First-principles data

monoclinic Mg$_{3}$Zn$_{2}$CdS$_{3}$Se$_{3}$ (space group Cm) was studied in HSE, where its avg. distance from Zn to its 4 NNs equals 2.432 Å and its avg. distance from Cd to its 4 NNs equals 2.595 Å.

Cd3Mg2ZnSe5Te (space group Cm) was studied in HSE, where its avg. distance from Zn to its 4 NNs equals 2.510 Å and its avg. distance from Mg to its 4 NNs equals 2.649 Å.